Simulation summary

GGA-PBEsol run on BaAlSiH (112̄0) [#156], 4.3 Å film finished: specific surface energy = 0.92 J m-2
AM05 run on monoclinic hafnium oxide finished: calculated electronic band gap = 3.88 eV [experiment: band gap 6.0 eV (monoclinic, approximate)]
r2SCAN+D3(BJ) run on orthorhombic SiP [Cmc21], sheet, 2 layers (remark: doubtful) finished: electron band mass = 0.26 m0
RPBE run on tin dioxide (101̄0) [#152], 10.6 Å film finished: CBM depth below vacuum = 5.99 eV [experiment: SnO2 (P42/mnm): electron affinity 4.8 eV]
DFT-LDA run on Cd2Sn2AsP3 [C2] finished: ω_max(Γ) of the simulation cell = 337.6 cm-1, alloy formation enthalpy from the I4̄2d parent compounds CdSnAs₂ and CdSnP₂ = 0.902 meV atom⁻¹
GGA-PBE run on LiCl [R-3m], neutral Cu interstitial, under +1% of biaxial strain in the (111) plane, 32-atom cell finished: net spin magnetisation per cell = 1 Bohr magnetons, largest local magnetic moment (spin contribution) = 0.623 Bohr magnetons
GGA-PBEsol run on cubic scandium oxide [#206] finished: calculated largest E_g near the Fermi energy = 3.868 eV, calculated HOMO-LUMO energy gap ΔE_HL = 3.868 eV [experiment: band gap 6.0 eV (cubic)]
r²SCAN run on ordered InP₀.₂As₀.₈ [#8], neutral indium vacancy (site 4 of 5), 30-atom cell, from the pure elements (remark: doubtful) finished: defect formation enthalpy ΔH_f = 3.94 eV
r²SCAN run on ordered Mg₀.₆Zn₀.₄O [#12], neutral oxygen vacancy (next to 2 Mg and 4 Zn), 30-atom cell finished: calculated largest E_g near the Fermi energy = 2.303 eV, calculated HOMO-LUMO energy gap ΔE_HL = 2.303 eV
GGA-PBEsol run on In₂GaAlP₄ (010) [#8], 10.0 Å film finished: CBM depth below vacuum = 4.39 eV
PBE+U run on MgCu2ZnO4 [Pmmm] finished: D(E) averaged from about 0.4 eV below to about 0.4 eV above E_F = 0.340 states/eV per atom
rev-vdW-DF2 run on PdPtGeSi (100) [#31], 7.1 Å film (remark: doubtful: it includes the strain energy of another functional's geometry) finished: specific surface energy = 1.54 J m-2